When MoS4 (amorphous) is measured, the optical gap is 1.55 eV (film, S/Mo ratio approximately 4, pulsed laser deposited, Tauc plot). monoclinic MoS4 [Pm, monoclinic] was studied in DFT-HSE06, where its calculated smallest direct gap equals 2.17 eV and its calculated band gap in the presence of spin-orbit coupling equals 2.04 eV.